Calculated properties

r2SCAN on r2SCAN+rVV10 geometries gives reacted B2H6 (split into B2H5 (on Ru) and H (on Ru)) on bare (0001)-oriented ruthenium surface (coverage 0.99 × 10¹⁴ cm⁻²) (remark: other products may be lower) a work function (WF) of the surface with the adsorbed species of 4.83 eV. r2SCAN on r2SCAN+rVV10 geometries gives intact adsorbed Si(OEt)4 on bare (111)-oriented iridium surface (coverage 0.98 × 10¹⁴ cm⁻²) a work function (WF) of the surface with the adsorbed species of 4.20 eV.